Simulation summary

With HSE06 ΔSCF on r2SCAN+rVV10 geometries, we obtain for a surface Hf atom (bonded to 6 O, and to O of the adsorbate; 3.3 Å below the adsorbate-free surface's top heavy atom) beside intact adsorbed Si(OEt)4 on HfO2 (amorphous, 6.7 surface OH per nm²) (at a coverage of 0.84/nm²) (remark: its lab check passed, but had no case like this; one small patch, and a learned potential made the glass; a bond of the surface opens; less sure for a transition metal in a compound) a hafnium 4f7/2 core-electron binding energy shift (ΔCEBE) from the same level in the substrate of 0.50 eV.